First-principles data

Formula; Space group; Case; Functional; Result; observed
GaB5N5Sb; P3m1; -; rev-vdW-DF2; near-Fermi-level density of states (DOS, window half-width ≈ 0.4 eV) 0.267 states/eV per atom; -
CuAl2-type Sn2Fe; -; ↑↓↑↓ spin stacking of (001) planes; PBEsol; "near-Fermi-level density of states (DOS, window half-width ≈ 0.4 eV) 1.137 states/eV per atom; largest on-site spin moment 0.000 μ_B; relative energy vs. the run started from ferromagnetic order 178.7 meV per Fe atom"; Sn2Fe (C16 (CuAl2 type), I4/mcm): ordered moment 1.64 μB (for Fe, 5 K)
MnPdPtCo; Pmmm; -; LDA; "near-Fermi-level density of states (DOS, window half-width ≈ 0.4 eV) 1.233 states/eV per atom; largest on-site spin moment 3.353 μ_B"; -
HfTi3Si4; P21/m; P21/m order with 30% unlike pairs; WC; near-Fermi-level density of states (DOS, window half-width ≈ 0.4 eV) 0.394 states/eV per atom; -
W2ZrN3; C2/m; -; WC; near-Fermi-level density of states (DOS, window half-width ≈ 0.4 eV) 0.517 states/eV per atom; -
VNiTe4; P21/m; under uniaxial strain of -1.2% in the [010] direction; PBEsol; "near-Fermi-level density of states (DOS, window half-width ≈ 0.4 eV) 0.598 states/eV per atom; E(ε) − E(0) 0.416 meV atom⁻¹; uniaxial stress (tension positive) -0.559 GPa"; -
SbBN2; P-6m2; -; rev-vdW-DF2; near-Fermi-level density of states (DOS, window half-width ≈ 0.4 eV) 0.207 states/eV per atom; -
Re2Zr; P63/mmc; -; WC; near-Fermi-level density of states (DOS, window half-width ≈ 0.4 eV) 0.950 states/eV per atom; -